Calculated properties

GaN, N$_{i}$, charge +1, spin 1, about Cs symmetry, nucleus: Ga with 4 N at 1.90 to 1.96 Å, 1.96 Å from the atom with the most spin, mean of 3 alike by HSE06 -> quadrupole coupling eQVzz/h of ⁶⁹Ga 46.6 MHz, field-gradient asymmetry η 0.17, net spin on the atom (in its Voronoi cell) 0.033 electrons, net s spin on the atom (in its PAW sphere) 0.005 electrons, net p spin on the atom (in its PAW sphere) 0.024 electrons, net d spin on the atom (in its PAW sphere) 0.014 electrons